DFT results

interstitial H atom close to the interface between SiO2 and Si(001) (model no. 2), host a-SiO2, depth from interface 1: 5.3 Å, bonded neighbors: 1 O at q = +1, 1 Si at q = -1 by DFT (r2SCAN) (remark: one site in one model; its depth differs with its charge; the same calculation in HSE06 missed its lab check) -> energy of the +1/-1 charge transition level above the valence-band maximum of silicon 0.57 eV